Calculated properties

compound; space group; system; observed; method; result
Co6Ge4Pt; P3m1, no. 156; -3% biaxial strain in the (0001) plane; -; GGA-PBEsol; "lattice constant a 3.831 Å; lattice constant c 10.82 Å; density 10.13 g/cm³; mean distance to the nearest neighbour 2.315 Å; shortest distance from Co to its first shell of neighbours 2.220 Å; longest distance from Co to its first shell of neighbours 3.245 Å"
Cu4LaMg2Sm; P-6m2, no. 187; +1% uniaxial strain along [0001]; -; GGA-PBEsol; "lattice constant a 4.552 Å; lattice constant c 8.726 Å; density 6.279 g/cm³; mean distance to the nearest neighbour 2.754 Å; shortest distance from Sm to its first shell of neighbours 2.836 Å; longest distance from Sm to its first shell of neighbours 3.368 Å"
LiH3N3C3Se3Cl; R3m, no. 160; at 2 GPa; -; HSE06+D3; "lattice constant a 8.789 Å; lattice constant c 10.29 Å; density 2.607 g/cm³; mean distance to the nearest neighbour 1.411 Å; change in volume -9.460 %"
CGeSi4Sn2; Pm, no. 6; at 3 GPa; -; r²SCAN; "lattice constant a 6.651 Å; lattice constant b 3.856 Å; lattice constant c 6.721 Å; density 4.464 g/cm³; mean distance to the nearest neighbour 2.185 Å; shortest distance from Si to its first shell of neighbours 1.922 Å"
B3CNi8; P422, no. 89; -1.2% biaxial strain in the (110) plane; -; r²SCAN; "lattice constant a 4.884 Å; lattice constant c 4.219 Å; density 8.485 g/cm³; mean distance to the nearest neighbour 2.083 Å; shortest distance from B to its first shell of neighbours 2.071 Å; longest distance from B to its first shell of neighbours 2.117 Å"
C12H4F4Cl2O2; P-1, no. 2; at 2 GPa; -; r²SCAN+D3(BJ); "lattice constant a 5.332 Å; lattice constant b 5.371 Å; lattice constant c 9.384 Å; density 2.068 g/cm³; mean distance to the nearest neighbour 1.266 Å; shortest distance from C to its first shell of neighbours 1.080 Å"
ordered AlP0.4As0.6; I-4m2, no. 119; -; -; HSE; "lattice constant a 3.956 Å; lattice constant c 27.94 Å; density 3.202 g/cm³; mean distance to the nearest neighbour 2.416 Å; shortest distance from Al to its first shell of neighbours 2.388 Å; longest distance from Al to its first shell of neighbours 2.445 Å"
C2GaW3; P6_3/mmc, no. 194; -; -; r²SCAN; "lattice constant a 3.065 Å; lattice constant c 18.28 Å; density 14.41 g/cm³; mean distance to the nearest neighbour 2.232 Å; shortest distance from Ga to its first shell of neighbours 2.771 Å; longest distance from Ga to its first shell of neighbours 3.065 Å"
Br4Cl2Ge3; P-3m1, no. 164; +2.4% biaxial strain in the (0001) plane; -; r²SCAN+rVV10; "lattice constant a 4.048 Å; lattice constant c 18.06 Å; density 3.942 g/cm³; mean distance to the nearest neighbour 2.771 Å; shortest distance from Ge to its first shell of neighbours 2.705 Å; longest distance from Ge to its first shell of neighbours 2.826 Å"
La2Pt3Pd4; Fmmm; -; -; r²SCAN; "lattice constant a 5.293 Å; lattice constant b 9.330 Å; lattice constant c 13.78 Å; density 12.57 g/cm³; mean distance to the nearest neighbour 2.759 Å"
AgBaGa3; I4mm, no. 107; -; -; r²SCAN; "lattice constant a 4.538 Å; lattice constant c 11.17 Å; density 6.560 g/cm³; mean distance to the nearest neighbour 2.838 Å; shortest distance from Ga to its first shell of neighbours 2.676 Å; longest distance from Ga to its first shell of neighbours 2.713 Å"
RuCuAl4; C2/m; -1.5% uniaxial strain along [100]; -; r²SCAN; "lattice constant a 8.737 Å; lattice constant b 3.188 Å; lattice constant c 6.322 Å; density 5.491 g/cm³; mean distance to the nearest neighbour 2.585 Å; shortest distance from Cu to its first shell of neighbours 2.562 Å"
Al5Pt3Ti; Imm2, no. 44; -; -; r²SCAN; "lattice constant a 4.219 Å; lattice constant b 12.51 Å; lattice constant c 5.949 Å; density 8.126 g/cm³; mean distance to the nearest neighbour 2.560 Å"
1T-zirconium(IV) telluride; P-3m1, no. 164; -; a = 3.952 Å (CdI2 type), density = 6.38 g/cm³; r²SCAN+D3(BJ); "lattice constant a 3.985 Å; lattice constant c 6.705 Å; density 6.240 g/cm³; mean distance to the nearest neighbour 2.902 Å"
Ge6Pt7Zr4; Im-3m, no. 229; at 2.5 GPa; -; r²SCAN; "lattice constant a 8.279 Å; density 12.68 g/cm³; mean distance to the nearest neighbour 2.665 Å"
Ce2Ir3PdSi4; P-4m2, no. 115; at 7.5 GPa; -; GGA-PBEsol; "lattice constant a 4.068 Å; lattice constant c 9.783 Å; density 11.04 g/cm³; mean distance to the nearest neighbour 2.514 Å; shortest distance from Si to its first shell of neighbours 2.337 Å; longest distance from Si to its first shell of neighbours 2.421 Å"
Ag2CaSe4; I4_1/a, no. 88; at 2 GPa; -; r²SCAN; "lattice constant a 7.264 Å; lattice constant c 12.48 Å; density 5.767 g/cm³; mean distance to the nearest neighbour 2.561 Å; shortest distance from Ag to its first shell of neighbours 2.487 Å; longest distance from Ag to its first shell of neighbours 2.511 Å"
O4TaTi; P2/c, no. 13; -; -; r²SCAN; "lattice constant a 4.708 Å; lattice constant b 5.658 Å; lattice constant c 5.062 Å; density 7.213 g/cm³; mean distance to the nearest neighbour 1.954 Å; β of the conventional cell 91.11 °"
Ag5Li3; P4/mmm, no. 123; -; -; r²SCAN; "lattice constant a 2.893 Å; lattice constant c 16.79 Å; density 6.617 g/cm³; mean distance to the nearest neighbour 2.831 Å; shortest distance from Ag to its first shell of neighbours 2.769 Å; longest distance from Ag to its first shell of neighbours 2.916 Å"
Ir4LiMgSn4; Pmm2, no. 25; +1.5% biaxial strain in the (001) plane; -; r²SCAN; "lattice constant a 4.400 Å; lattice constant b 4.487 Å; lattice constant c 9.487 Å; density 11.30 g/cm³; mean distance to the nearest neighbour 2.684 Å; shortest distance from Mg to its first shell of neighbours 2.757 Å"
GeTi8; I4/mmm, no. 139; -; -; r²SCAN; "lattice constant a 8.747 Å; lattice constant c 3.943 Å; density 5.015 g/cm³; mean distance to the nearest neighbour 2.836 Å; shortest distance from Ge to its first shell of neighbours 2.828 Å; longest distance from Ge to its first shell of neighbours 2.902 Å"
bismuth diselenide (BiSe2); C2/m, no. 12; +1.5% biaxial strain in the (001) plane; -; r²SCAN+D3(BJ); "lattice constant a 16.99 Å; lattice constant b 4.224 Å; lattice constant c 12.07 Å; density 7.163 g/cm³; mean distance to the nearest neighbour 2.606 Å; shortest distance from Se to its first shell of neighbours 2.361 Å"
AsB2P; I-42d, no. 122; -0.8% uniaxial strain along [001]; -; HSE; "lattice constant a 4.651 Å; lattice constant c 9.199 Å; density 4.256 g/cm³; mean distance to the nearest neighbour 1.983 Å; shortest distance from P to its first shell of neighbours 1.958 Å; longest distance from P to its first shell of neighbours 1.958 Å"
NbSe4Y; C2/c, no. 15; +1.5% biaxial strain in the (100) plane; -; r²SCAN; "lattice constant a 8.148 Å; lattice constant b 14.36 Å; lattice constant c 6.536 Å; density 5.434 g/cm³; mean distance to the nearest neighbour 2.582 Å; shortest distance from Se to its first shell of neighbours 2.449 Å"